DFT results

Within PBEsol, the V_{Ga}⁰ defect (site 2 of 3) in As2 Ga5 In2 Sb5 (Imm2) (28-atom cell, from the pure elements) (remark: doubtful) is found to have a defect formation energy of 2.4 eV.
Within MACE-MPA-0 (machine-learned potential), the Al_{Ag}⁰ defect in Ag3 Al4 (R3) (28-atom cell, Al-rich) is found to have a defect formation energy of 0.2 eV.
A neutral Sn-on-Pd antisite in PdAgCu4Sn2 (Pm) (32-atom cell, from the pure elements) was studied in optPBE-vdW (remark: doubtful: it includes the strain energy of another functional's geometry), where its defect formation energy equals 2.4 eV.
A neutral Al vacancy (4-fold site) in GaAlS3 (P1) (30-atom cell, from the pure elements) was studied in SCAN (remark: doubtful: it includes the strain energy of another functional's geometry), where its defect formation energy equals 5.3 eV.